Calculated properties

formula  space group  system  expt.  functional  theoretical smallest direct gap [eV]
Ge2SiN4  I-42d  +1.5% [100] uniaxial strain  -  DFT (PBEsol)  2.368
wurtzite AlP  -  -  AlP (zincblende, F-43m): smallest direct gap = 3.63 eV (4 K, optical)  HSE03  2.956
LaSi2TaO8  I-4m2  -  -  rSCAN  3.469
α-GaN  -  (0001) biaxial strain, ε = +3.6%  unstrained GaN (wurtzite, P63mc): band gap = 3.44 eV (300 K)  revPBE  1.375